| compound | space group | system | method | ΔE vs. the undeformed cell [meV atom⁻¹] | half-trace of the in-plane stress tensor (compression negative) [GPa] |
|---|---|---|---|---|---|
| fcc cobalt metal | - | (110) biaxial strain, ε = +1% | MEAM (force field) | 2.399 | 3.441 |
| elemental selenium | P3121, trigonal | (0001) biaxial strain, ε = -0.8% | PBE+D3(BJ) | 0.383 | -0.255 |